Within r2SCAN+rVV10, one B atom on suspended monolayer h-BN with a tetravacancy from removing one N and its three nearest neighbours, its 6 edge atoms each passivated by one H (remark: barely checked against measurements; a lower state that displaces an atom of the sheet isn't counted) is found to have a binding energy (at its deepest site, against the free atom, positive if bound) of 2.48 eV and an energy relative to an adatom on the pristine sheet (at its deepest site) of -1.85 eV.
Within r²SCAN, a pair of Mn atoms, each substituting for Ru, in hexagonal Ru [P6₃/mmc] (96-site supercell, 5.05 Å apart, on lattice sites 5.06 Å apart, sharing 1 host neighbour, antiparallel moments) (remark: this method missed its lab check on indium's pairs in Cu and Ag; the functionals find different magnetic states; this functional magnetizes the host in some of these cells, perhaps spuriously) is found to have a binding energy (positive if they attract) of 0.053 eV.
The O–O complex, with each O sitting off-centre in its own Ni vacancy, in orthorhombic NiSi [Pnma] (MnP type structure, 96-site supercell, 4.72 Å apart, on lattice sites 2.69 Å apart, sharing no host neighbours, each O beside 3 Si) was studied in PBEsol on rescaled r2SCAN geometries (remark: not checked against measurements; may include binding to the vacancy beside O), where its binding energy (positive if they attract) equals -0.075 eV.
Within r2SCAN+rVV10, single Sc atom on freestanding InSe monolayer with one Se vacancy in the top Se layer (remark: this method missed its lab check; a lower state that displaces an atom of the sheet isn't counted) is found to have a binding energy (at its deepest site, against the free atom, positive if bound) of 3.73 eV, an energy relative to bulk Sc (at its deepest site) of 0.46 eV and an energy relative to an adatom on the pristine sheet (at its deepest site) of -0.55 eV.